DFT results

| Crystal | Space group | Case | Theory | Remark | Result |
|---|---|---|---|---|---|
| TaMoN2 | P63/mmc | - | DFT-PBEsol | doubtful: the cell's symmetry or starting geometry may have kept it from a lower structure | density of states within about 0.4 eV of the Fermi level 0.274 states/eV per atom |
| Ge1 Pd6 Si2 | P31m | Au<sub>Pd</sub> (11-fold site), substituted fraction x = 1/18 | DFT-PBE | - | density of states within about 0.4 eV of the Fermi level 0.178 states/eV per atom |
| C2 Si1 Ta1 | P6<sub>3</sub>mc | Sb<sub>Ta</sub>, 12.5% Sb doping | DFT (r2SCAN) | - | density of states within about 0.4 eV of the Fermi level 0.325 states/eV per atom |
| PbSiGe2 | P-4m2 | B substituting for Si, 1 in 8 | DFT (LDA) | - | density of states within about 0.4 eV of the Fermi level 0.182 states/eV per atom |
| NaCl-type LaAs | - | neutral O<sub>i</sub>, 32-atom simulation cell | DFT-PBEsol | - | density of states within about 0.4 eV of the Fermi level 0.140 states/eV per atom |
| RuO2 | P42/mnm | neutral C interstitial, 24-atom cell | DFT (r2SCAN) | - | density of states within about 0.4 eV of the Fermi level 0.454 states/eV per atom |
| 1T-PtSe2 | P-3m1 | neutral Se-on-Pt antisite, under -2% of biaxial strain in the (0001) plane, 27-atom cell | GFN1-xTB (tight binding) | - | density of states within about 0.4 eV of the Fermi level 0.294 states/eV per atom |
| As1 Ga2 N1 | P3m1 | - | DFT-PBE | - | density of states within about 0.4 eV of the Fermi level 0.110 states/eV per atom |
| As1 Ca1 P2 | C2/m | - | DFT-PBEsol | - | density of states within about 0.4 eV of the Fermi level 0.113 states/eV per atom; energy of mixing from CaAs3 and CaP3 in the C2/m structure 38.41 meV/atom |
| Fe1 Ni3 | I4/mmm | neutral v<sub>Ni</sub> (site 2 of 2), 32-atom simulation cell | DFT-PBE | doubtful | density of states within about 0.4 eV of the Fermi level 1.027 states/eV per atom; spin polarisation near the Fermi level -55.33 %; net spin moment of the cell 35.91 μB; largest spin moment on one atom 2.871 μB |
| Ag2 Fe3 Ni1 Pt6 | C2/m | - | DFT-PBE | - | density of states within about 0.4 eV of the Fermi level 0.876 states/eV per atom; spin polarisation near the Fermi level -52.93 %; largest spin moment on one atom 3.249 μB; energy of mixing from FePt2Ni and FePt2Ag in the P4/mmm structure 8.532 meV/atom |
| Ni1 Pt4 Y1 | Cmmm | - | DFT (LDA) | - | density of states within about 0.4 eV of the Fermi level 0.785 states/eV per atom; energy of mixing from YNi5 and YPt5 in the P6/mmm structure -61.49 meV/atom |
| Al1 Co4 Ga3 | Im-3m | - | DFT (LDA) | - | density of states within about 0.4 eV of the Fermi level 0.515 states/eV per atom; energy of mixing from CoGa and CoAl in the Pm-3m structure -2.929 meV/atom |
| Ga1 In1 Te2 | R-3m | - | revTPSS | - | density of states within about 0.4 eV of the Fermi level 0.406 states/eV per atom |
| Al3 Cu1 Pt1 | P-3m1 | Pb<sub>Al</sub> (next to 6 Al, 1 Cu and 4 Pt), substituted fraction x = 1/18 | rSCAN | - | density of states within about 0.4 eV of the Fermi level 0.206 states/eV per atom |
| N1 Nb1 Ta1 | P31m | neutral v<sub>Ta</sub>, 27-atom simulation cell | DFT-PBEsol | - | density of states within about 0.4 eV of the Fermi level 0.390 states/eV per atom |
| C1 Cr2 N1 Nb2 | P4mm | - | DFT-PBEsol | - | density of states within about 0.4 eV of the Fermi level 0.473 states/eV per atom |
| HfZrCrN3 | P3m1 | - | rSCAN | - | density of states within about 0.4 eV of the Fermi level 0.300 states/eV per atom; spin polarisation near the Fermi level -10.26 %; largest spin moment on one atom 2.407 μB |
| fcc Sc | - | - | DFT (LDA) | - | density of states within about 0.4 eV of the Fermi level 1.680 states/eV per atom |
| N4 Nb3 Ti1 | P-6m2 | C<sub>N</sub> (next to 6 Nb), 25% C doping | DFT-PBEsol | - | density of states within about 0.4 eV of the Fermi level 0.520 states/eV per atom |
| fluorite-type LuH<sub>2</sub> | - | neutral v<sub>Lu</sub>, 24-atom simulation cell | DFT-PBEsol | - | density of states within about 0.4 eV of the Fermi level 0.178 states/eV per atom |
| Hf1 N3 Ti1 Zr1 | P3m1 | neutral C<sub>i</sub>, 24-atom simulation cell | DFT-PBE | - | density of states within about 0.4 eV of the Fermi level 0.293 states/eV per atom |
| Hf1 S1 Te1 | P3m1 | As<sub>Te</sub>, substituted fraction x = 1/9 | PBE+D3(BJ) | - | density of states within about 0.4 eV of the Fermi level 0.198 states/eV per atom |
| Co4 Cu1 Ni1 S8 | F-43m | - | DFT (r2SCAN) | - | density of states within about 0.4 eV of the Fermi level 0.499 states/eV per atom; energy of mixing from CuCo2S4 and NiCo2S4 in the Fd-3m structure 4.215 meV/atom |